First-principles data

| formula | symmetry | theory | lowest optical phonon frequency at Γ (imaginary shown as negative) [cm^-1] |
|---|---|---|---|
| CoPt2Ni | Pmmm | DFT (PBE) | 81.34 |
| tantalum molybdenum nitride (TaMoN2) | P63/mmc, hexagonal | DFT (PBE) | 108.1 |
| Bi1 I2 La1 O2 | P4mm, tetragonal | SevenNet-0+D3(BJ) (machine-learned potential) | 50.76 |
| Ga4PAs2Sb | Cm | DFT (PBE) | 50.95 |
| Ir1 S1 Sb1 | Pmn21, orthorhombic | DFT-LDA | 94.60 |
| ZrTiNbN3 | Imm2 | PET-OMAD-S (machine-learned potential) | 131.9 |
| Co-Pd compound Co3Pd2 | C2/m, monoclinic | SevenNet-0 (machine-learned potential) | 106.7 |
| Ge1 Si1 Sn2 | P3m1, trigonal | DFT (PBEsol) | 36.41 |